First-principles data

Within r2SCAN+rVV10, a Re_Ge center in Ge4SeS3 (P-1) (ordered alloy, Wyckoff position 2i with 2 S and 1 Se neighbors at an average distance of 2.48 Å) is found to have a Bader charge on Re for defect charge state q = +1 of 0.89 e, a Bader charge on Re for defect charge state q = 0 of 0.73 e and a Bader charge on Re for defect charge state q = -1 of 0.57 e. Re on Zr's site in ZrO2 (Pca21) was studied in r²SCAN, where its Bader charge on Re for defect charge state q = -5 equals 0.54 e.